rev-vdW-DF2//r2SCAN+rVV10 predicts that the reaction Hf(CH3COO)3* + Cl* → Hf vacancy + HfCl(CH3COO)3(g) at a top Hf atom (originally bonded to 4 O and 3 Cl) on chlorinated m-HfO2(-111) with 9.2 Cl/nm² (1.31 nm² surface cell) (remark: not checked against measurements; includes the strain of a crowded layer; may include a rearrangement of the surface) has a desorption energy of the etch product of 2.86 eV.
RPBE//r2SCAN+rVV10 predicts that the reaction La(tfac)2* + F* → La vacancy + LaF(tfac)2(g) (tfac = trifluoroacetylacetonate) at a top La atom (originally bonded to 9 F) on LaF3 (0001) surface (1.33 nm² surface cell) (remark: not checked against measurements; a state may be metastable) has a desorption energy of the etch product of 1.02 eV.
r2SCAN+rVV10 gives the reaction Ga(OiPr)3* + 3 H* (on O) → Ga vacancy holding 3 H + Ga(OiPr)3(g) at a top Ga atom (originally bonded to 3 O) on clean (010)-oriented β-Ga2O3 slab (1.37 nm² surface cell) (remark: not checked against measurements; the surface is metastable, as it has a lower form) a desorption energy of the etch product of 5.02 eV.
ωB97M-V//r2SCAN+rVV10 predicts that the reaction Li(SCH3)* → Li vacancy + Li(SCH3)(g) at a top Li atom (originally bonded to 5 F) on LiF (100) surface (1.18 nm² surface cell) (remark: not checked against measurements) has a desorption energy of the etch product of 3.36 eV.
HSE06-D3(BJ)//r2SCAN+rVV10 gives the reaction MgCl2(PEt3)* + 2 H* (on O) → Mg vacancy holding 2 H + MgCl2(PEt3)(g) at a top Mg atom (originally bonded to 5 O) on bare MgO(100) surface (1.41 nm² surface cell) (remark: not checked against measurements; a state may be metastable) a desorption energy of the etch product of 3.76 eV.
rev-vdW-DF2//r2SCAN+rVV10 gives the reaction Zr(OH)3* + F* → ZrF(OH)3(g) at the added Zr atom (originally bonded to 6 F) on β-ZrF4(100) with one extra ZrF4 unit (1.54 nm² surface cell) (remark: not checked against measurements) a desorption energy of the etch product of 2.16 eV.
ωB97M-V//r2SCAN+rVV10 gives the reaction Zr(OCH3)3* + F* → ZrF(OCH3)3(g) at the added Zr atom (originally bonded to 6 F) on β-ZrF4(100) with one extra ZrF4 unit (1.54 nm² surface cell) (remark: not checked against measurements) a desorption energy of the etch product of 3.10 eV.
r2SCAN+rVV10 predicts that the reaction Y(acac)* + 2 F* → YF2(acac)(g) at the added Y atom (originally bonded to 6 F) on YF3(010) carrying one additional YF3 formula unit (1.66 nm² surface cell) (remark: not checked against measurements) has a desorption energy of the etch product of 3.14 eV.
RPBE//r2SCAN+rVV10 predicts that the reaction YCl3(CO)* + 3 H* (on O) → Y vacancy holding 3 H + YCl3(CO)(g) at a top Y atom (originally bonded to 5 O) on (111)-oriented bixbyite Y2O3 with a clean surface (1.94 nm² surface cell) (remark: not checked against measurements; a state may be metastable) has a desorption energy of the etch product of 4.23 eV.
RPBE//r2SCAN+rVV10 predicts that the reaction CuH* → Cu vacancy + CuH(g) at a top Cu atom (originally bonded to 3 Cl) on CuCl (110) surface (1.60 nm² surface cell) (remark: not checked against measurements; the whole slab distorted, so it may not be the real surface) has a desorption energy of the etch product of 2.23 eV.
rev-vdW-DF2//r2SCAN+rVV10 gives the reaction Al(PMe3)2* + 3 F* → Al vacancy + AlF3(PMe3)2(g) at a top Al atom (originally bonded to 6 F) on 6-fold site of α-AlF3(01-12) (1.92 nm² surface cell) (remark: not checked against measurements; a state may be metastable) a desorption energy of the etch product of 3.72 eV.
RPBE//r2SCAN+rVV10 gives the reaction FeCl2(CO)* → FeCl2(CO)(g) at the added Fe atom (originally bonded to 4 Fe) on Fe(110) with an adatom (1.44 nm² cell) (remark: not checked against measurements; a ligand lies nearer to the terrace than to the adatom; a state may be metastable) a desorption energy of the etch product of 3.12 eV.
HSE06-D3(BJ)//r2SCAN+rVV10 gives the reaction Al(dmae)2* + F* → Al vacancy + AlF(dmae)2(g) (dmae = 2-dimethylaminoethoxide) at a top Al atom (originally bonded to 3 F and 3 O) on (0001) surface of fluorinated α-Al2O3, 10.2 F atoms/nm² (rebuilt surface, 1.37 nm² simulation cell) (remark: not checked against measurements; the surface has many rebuilt forms, and lower ones may exist) a desorption energy of the etch product of 6.45 eV.
r2SCAN+rVV10 predicts that the reaction Sc(dmae)2* + F* → Sc vacancy + ScF(dmae)2(g) (dmae = 2-dimethylaminoethoxide) at a top Sc atom (originally bonded to 5 F) on ScF3(100) slab at its fivefold-coordinated site (1.62 nm² surface cell) (remark: not checked against measurements; a state may be metastable; includes a rearrangement of the surface; the vacancy's form may be peculiar to r2SCAN+rVV10) has a desorption energy of the etch product of 6.00 eV.
HSE06-D3(BJ)//r2SCAN+rVV10 gives the reaction Cu(NH3)2* + Br* → Cu vacancy + CuBr(NH3)2(g) at a top Cu atom (originally bonded to 3 Br) on CuBr(110) (1.78 nm² cell) (remark: not checked against measurements; a state is an ion pair, not a neutral adsorbed molecule; the whole slab distorted, so it may not be the real surface) a desorption energy of the etch product of 2.39 eV.
ωB97M-V//r2SCAN+rVV10 predicts that the reaction Ca(HCOO)2* → Ca vacancy + Ca(HCOO)2(g) at a top Ca atom (originally bonded to 7 F) on CaF2 (111) surface (1.52 nm² surface cell) (remark: not checked against measurements) has a desorption energy of the etch product of 5.54 eV.
r2SCAN+rVV10 gives the reaction Mg(Me2amd)2* → Mg vacancy + Mg(Me2amd)2(g) (Me2amd = N,N'-dimethylacetamidinate) at a top Mg atom (originally bonded to 5 F) on MgF2(110) (1.58 nm² cell) (remark: not checked against measurements; a state may be metastable; crowded by its periodic images) a desorption energy of the etch product of 4.14 eV.
HSE06-D3(BJ)//r2SCAN+rVV10 predicts that the reaction Fe(CH3)* + Cl* → Fe vacancy + FeCl(CH3)(g) at a top Fe atom (originally bonded to 5 Cl) on FeCl2(10-14) (1.50 nm² cell) (remark: not checked against measurements; includes a rearrangement of the surface; the vacancy's form may be peculiar to r2SCAN+rVV10) has a desorption energy of the etch product of 3.03 eV.
HSE06-D3(BJ)//r2SCAN+rVV10 gives the reaction Ga(NH2)2* + F* → Ga vacancy + GaF(NH2)2(g) at a top Ga atom (originally bonded to 5 F) on GaF3(01-12) at its fivefold site (2.01 nm² cell) (remark: not checked against measurements; a state may be metastable) a desorption energy of the etch product of 5.25 eV.
r2SCAN+rVV10 gives the reaction MnBr* + Cl* → Mn vacancy + MnClBr(g) at a top Mn atom (originally bonded to 5 Cl) on MnCl2 (10-14) surface (1.58 nm² surface cell) (remark: not checked against measurements) a desorption energy of the etch product of 2.82 eV.